DFT results

With r2SCAN, we obtain for Ga substituting for B in w-BN (P63mc) (1 in 36) an energy of substitution of 4.56 eV.
With PBEsol, we obtain for a neutral Cl vacancy (4-fold site) in SrClBr (Pm) (24-atom cell) a total spin moment m$_s$ of the cell of 1 Bohr magnetons and a maximum atom-resolved spin moment of 0.027 Bohr magnetons.
Calculations on a neutral vacant K site ($\mathrm{Vac_{K}}$) in K$_2$TeI$_4$ (I4/mmm) (cell size N$_{atoms}$ = 28) with PBEsol+D3 yield a calculated largest energy gap near the Fermi level of 1.269 eV and a calculated energy separation between the highest filled and lowest empty states of 0.000 eV.
With r2SCAN, we obtain for Mo$_2$W$_2$Pd$_7$Pt (Pmm2) a V/N of 14.9 Å³/atom.
With PET-OMat-S+D3(BJ) (machine-learned potential), we obtain for a neutral Se-on-Te antisite in K2Li2SeTe (P4mm) (48-atom cell, from the pure elements) an E$_f$ of -0.52 eV.
Calculations on Na substituting for Hg in zinc-blende HgSe (F-43m) (1 in 16) with r2SCAN yield a lattice constant a of 6.188 Å, a mean dopant–neighbour distance over the 4 closest atoms of 2.772 Å and a relative variation of the volume per atom of 0.172 %.
With r2SCAN, we obtain for a (100)-oriented Rh$_3$In surface (I4/mmm) (film thickness 5.9 Å) an electron work function of 4.80 eV.
Calculations on Hf substituting for Ca in BaCaPt2Ga2 (P-3m1) (1 in 4) with TM yield a density of states N(E) averaged over approximately E$_F$ ± 0.4 eV of 0.628 states/eV per atom.
Calculations on a (11$\bar{2}$0)-oriented RbLaSe$_2$ surface (R$\bar{3}$m) (film thickness 4.4 Å) with optB88-vdW (remark: doubtful: it includes the strain energy of another functional's geometry) yield an E$_{surf}$ of 0.59 J/m^2.
With PBEsol, we obtain for TiAl$_5$ (Cmmm) a density of states N(E) averaged over approximately E$_F$ ± 0.2 eV of 0.640 states/eV per atom.
Calculations on NaIrS$_2$ (P$\bar{3}$m1) with HSE06 (remark: doubtful: it includes the strain energy of another functional's geometry) yield an E$_{form}$ of -0.87 eV atom⁻¹.
With HISS, we obtain for Pt incorporated on the Ni sublattice ($\mathrm{Pt_{Ni}}$) in Ir$_2$CoNi (I4/mmm) (site fraction 1/8) a maximum atom-resolved spin moment of 2.391 Bohr magnetons.